First-principles data

When intact adsorbed Ga2Cl6 on α-cristobalite SiO2(101) with 4.9 single silanols per nm² (coverage 0.61 per nm²) is calculated with r2SCAN on r2SCAN+rVV10 geometries (remark: partly dissociated, with a bond stretched by over 18%), the adsorbate-induced VL shift vs. the surface before adsorption is 0.46 eV.

When the adsorbed product of the step Ni(CO)4 → Ni(CO)3* + CO on NH2/NH-terminated β-Si3N4(0001) with 6.0 NH2 nm⁻² and 6.0 NH nm⁻² (adsorbed at a surface density of 0.67 × 10¹⁴ per cm²) is calculated with r2SCAN on r2SCAN+rVV10 geometries (remark: the product may have lower forms), the adsorbate-induced VL shift vs. the surface before adsorption is 0.97 eV.

When reacted SiF4 (split into F3Si (on O and Ti) and F (on Ti)) on clean anatase-TiO2(101) slab (adsorbed at a surface density of 0.86 × 10¹⁴ per cm²) is calculated with r2SCAN on r2SCAN+rVV10 geometries (remark: other products may be lower), the adsorbate-induced VL shift vs. the surface before adsorption is 0.48 eV.

When intact adsorbed SiMe3(OMe) on OH/H-terminated Si(100)-(2×1) (one of each per dimer, all OH on the same side of the dimer row) (adsorbed at a surface density of 0.85 × 10¹⁴ per cm²) is calculated with r2SCAN on r2SCAN+rVV10 geometries (remark: the surface is metastable, as it has a lower form), the adsorbate-induced VL shift vs. the surface before adsorption is -0.69 eV.